pristine W(110) compared with an amorphous Si₃N₄ surface carrying 4.3 NH₂ and 4.3 NH groups per nm², initial uptake of tetraisopropoxohafnium after the inhibitor acetic acid (100 Pa; a layer with a one-molecule gap in each cell wherever it stays), precursor at 10 Pa | transition-state theory on optB88-vdW//r2SCAN+rVV10 (no better than guessing on published processes) (remark: r2SCAN+rVV10 missed its lab check on sticking probabilities; first steps on ideal surfaces, not a film's selectivity; one patch of a glass that a learned potential made; the slab has a lower form; this approach missed its lab check on selectivity; uptake on W(110) is rough) | base-10 logarithm of the uptake rate on W(110) relative to Si₃N₄ at 250 °C: -20.0 | base-10 logarithm of the uptake rate on W(110) relative to Si₃N₄ at 350 °C: -16.8